{"compound": "orthorhombic TiSBr", "space_group": "Pmmn", "method": "r²SCAN", "energy width ΔE of the transparent range above the lowest plasmon resonance [eV]": 0.00, "width of the hyperbolic energy window [eV]": 1.31, "chroma in the L*a*b* color space": 7, "lightness index L*": 62, "CIE a*": -6, "b* (yellowness/blueness)": 4}